Simulation summary

Formula & Space group & Functional & Result \\
\hline
CdHfO3 & Pnma & hybrid DFT (HSE06) & calculated min. direct gap 4.05 eV; calculated E_g^SOC 4.04 eV \\
BaSc4Ti22Tc24 & No. 123 & DFT (PBEsol) & formation energy -0.41 eV/atom \\
YCuMg3S5 & No. 12 & hybrid DFT (HSE06) & calculated min. direct gap 2.79 eV \\
RbGa3O5 & R-3c & DFT (r2SCAN) & mean atomic volume 11.5 Å^3/atom \\
Sr2VSbO6 (310) & No. 33 & DFT (r2SCAN) & specific surface energy 0.46 J/m2 \\
W15Tc & No. 221 & DFT (r2SCAN) & mean atomic volume 15.8 Å^3/atom \\
Co3Rh12Ga & No. 229 & DFT (r2SCAN) & density ρ 11.50 g/cc; signed distance to the hull of all other phases (positive above) 41 meV/atom; atomization energy per atom 5.21 eV/atom; density of states at the Fermi level 0.92 per eV per atom \\
BaCO3 (12-32) & No. 160 & r2SCAN+rVV10 & specific surface energy 0.76 J/m2 \\